Computed values

NiWO(PO4)2 (Pnma) by derived from Berry phases for the Born charges (r2SCAN+U) => largest principal component of the Born dynamical charge on tungsten 7.17 e
NpWO6 (P4/nmm) by derived from Berry phases for the Born charges (r2SCAN+U) => largest principal component of the Born dynamical charge on tungsten 5.29 e